First-principles data

formula  space group  system  functional  remark  E_vac − E_F [eV]
ZrCoSi3  Cmmm  (100) surface, 3.8 Å film  r²SCAN  -  4.43
radium yttrium molybdenum oxide Ra2YMoO6  Fm-3m, no. 225  (1 1 0)-oriented surface, slab thickness = 8.9 Å  HISS  -  2.83
quaternary Heusler SnCoRhMn  -  (1 1 0)-oriented surface, slab thickness = 4.3 Å  r²SCAN  -  4.45
intermetallic Ca2Mg6Y  P6/mmm, no. 191  (10-10)-oriented surface, slab thickness = 7.9 Å  r²SCAN+SOC  -  3.40
Mg2Rh3In  Cmmm  (010) surface, 13.2 Å film  r²SCAN  -  4.34
Ba2YS3  -  (010) film, about 13 Å thick (on the ordered crystal's own axes), with O for the outermost S  HSE  -  2.46
intermetallic CoCu3Al6  P3m1, no. 156  (11-20)-oriented surface, slab thickness = 6.1 Å  r²SCAN+rVV10  -  4.72
vanadium molybdenum silicide VMoSi  -  (10-10) slab, about 12 Å thick, orientation given in the ordered crystal's axes, with hafnium in place of the outermost vanadium  r²SCAN  -  4.54
Al3Cu2CoZrSc2  Amm2, no. 38  (0 1 0)-oriented surface, slab thickness = 11.3 Å  r²SCAN  -  3.35
intermetallic FeIr2Rh  I-4m2, no. 119  (1 0 0)-oriented surface, slab thickness = 5.6 Å  r²SCAN  -  5.02
intermetallic VNiGa  P63/mmc, no. 194  (11-20)-oriented surface, slab thickness = 8.2 Å  HSEsol+SOC  -  5.12
intermetallic BaSr2Mg2In2  R-3m, no. 166  (11-20)-oriented surface, slab thickness = 7.8 Å  HSE  -  2.97
intermetallic Zr4AuAg  P4/mmm, no. 123  (1 1 0)-oriented surface, slab thickness = 9.2 Å  GGA-PBEsol  -  3.83
intermetallic MgSc3In  Cmcm, no. 63  (0 0 1)-oriented surface, slab thickness = 9.3 Å  r²SCAN  -  3.61
intermetallic AuSnBi2  Pmmn, no. 59  (1 0 0)-oriented surface, slab thickness = 3.9 Å  HSE  doubtful  4.28
ScNiP  Pnma  (001) surface, 7.0 Å film  r²SCAN  -  2.88